Simulation summary

We ran rev-vdW-DF2//r²SCAN+rVV10 on the reaction O(surface) + 2 HBr(g) → 2 Br(surface) + H2O(g) on (-111) surface of monoclinic ZrO2, bare at first, after ligand exchange of 6.8 O per nm² at a ratio of 2 Br per O (cell area 1.33 nm²) (remark: not checked against measurements; a rebuilt layer, which a real surface needn't reach) and found that its average reaction energy from 5.3 per nm² to this coverage is 0.16 eV.

When the reaction N(surface) + 3/2 F2(g) → 3 F(surface) + 1/2 N2(g) on GaN(10-10), with one F on each top Ga and one H on each top N, after replacing 3.0 N per nm² by 3 F each (0.99 nm² cell) is calculated with r²SCAN+rVV10 (remark: not checked against measurements; a rebuilt layer, which a real surface needn't reach), the average ΔE of reaction over the coverage range from zero to the present coverage is -9.21 eV.

When the reaction N(surface) + 3 HF(g) → 3 F(surface) + NH3(g) on rearranged F,NH-containing a-Si3N4 surface after replacement of 1.7 N per nm² by 3 F per N (cell area 1.16 nm²) is calculated with r²SCAN+rVV10 (remark: not checked against measurements; a rebuilt layer, which a real surface needn't reach; its edge-sharing tetrahedra may be unusually reactive; one patch of a glass that a learned potential made), the average ΔE of reaction over the coverage range from zero to the present coverage is -4.87 eV and the average reaction energy from 0.9 per nm² to this coverage is -4.94 eV.

We ran HSE06//r²SCAN+rVV10 on the reaction 1/2 O2(g) → O(surface) on Cl-passivated Ge(111), one Cl per top Ge, with 1.6 nm⁻² O added by adsorption (cell area 1.25 nm²) (remark: r2SCAN+rVV10 missed its lab check on metals; a rebuilt layer, which a real surface needn't reach) and found that its average ΔE of reaction over the coverage range from zero to the present coverage is -1.65 eV and its average reaction energy from 0.8 per nm² to this coverage is -1.99 eV.